Simulation summary

compound  space group  system  functional  remark  result
cubic InAl$_3$P$_4$  P$\bar{4}$3m  Ba dopant on an Al site (BaAl), an ordered alloy  DD-RSH-CAM  this method missed its lab check on levels  ZPL (e⁻ capture at q = 0) 1.50 eV; Franck-Condon shift d$_{FC}$ for capture of an electron by a center of charge 0 0.28 eV; mean energy of the phonons coupled to electron capture by a center of charge 0 26 meV; classical energy barrier to non-radiative electron capture by the defect in charge state 0 1.33 eV; luminescence peak if a centre of charge 0 captures an electron radiatively 1.22 eV; emission FWHM at 300 K for electron capture in charge state 0 0.29 eV
luzonite Ga$_3$AlAs$_4$  -  Bi dopant on a Ga site (BiGa), an ordered alloy  DD-RSH-CAM  -  ZPL (e⁻ capture at q = +1) 0.97 eV; Franck-Condon shift d$_{FC}$ for capture of an electron by a center of charge +1 0.13 eV; mean energy of the phonons coupled to electron capture by a center of charge +1 29 meV; lower-bound estimate of the Huang–Rhys parameter S for electron trapping in charge state +1 4.5; classical energy barrier to non-radiative electron capture by the defect in charge state +1 1.34 eV; luminescence peak if a centre of charge +1 captures an electron radiatively 0.84 eV
monoclinic ScAl$_7$N$_8$  Cm  Gd dopant on a Sc site (GdSc), an ordered alloy  DD-RSH-CAM  -  ZPL (e⁻ capture at q = +1) 4.85 eV; Franck-Condon shift d$_{FC}$ for capture of an electron by a center of charge +1 0.84 eV; mean energy of the phonons coupled to electron capture by a center of charge +1 71 meV; lower-bound estimate of the Huang–Rhys parameter S for electron trapping in charge state +1 11.9; classical energy barrier to non-radiative electron capture by the defect in charge state +1 4.75 eV; luminescence peak if a centre of charge +1 captures an electron radiatively 4.00 eV
rhombohedral barium metatitanate  R3m  W dopant on a Ti site (WTi)  DD-RSH-CAM  -  E$_{ZPL}$ (hole capture, initial charge +1) 3.75 eV; d$_{FC}$ (hole capture, initial charge state +1) 1.27 eV; mean phonon energy ħω for hole capture at q = +1 81 meV; S (Huang–Rhys, lower bound) for h⁺ capture at q = +1 15.5; crossing-point barrier for nonradiative multiphonon hole capture by the center in charge state +1 1.22 eV; luminescence band maximum for radiative capture of a hole by the defect with charge +1 2.49 eV
MgZn7Se8  F-43m  P on Zn's site, an ordered alloy, on the 24g site with 4 Se neighbours at a mean 2.46 Å  DD-RSH-CAM  -  E$_{ZPL}$ (hole capture, initial charge 0) 2.03 eV; d$_{FC}$ (hole capture, initial charge state 0) 1.00 eV; mean phonon energy ħω for hole capture at q = 0 13 meV; S (Huang–Rhys, lower bound) for h⁺ capture at q = 0 75.3; crossing-point barrier for nonradiative multiphonon hole capture by the center in charge state 0 0.26 eV; luminescence band maximum for radiative capture of a hole by the defect with charge 0 1.03 eV
GaAl3P4  P-43m  interstitial Zn, an ordered alloy  r2SCAN with HSE06 band edges  a lower state may be missing; the guest may have taken a host atom's site  E$_{ZPL}$ (hole capture, initial charge 0) 1.36 eV; d$_{FC}$ (hole capture, initial charge state 0) 0.61 eV; luminescence band width at 300 K for capture of a hole by the defect with charge 0 0.43 eV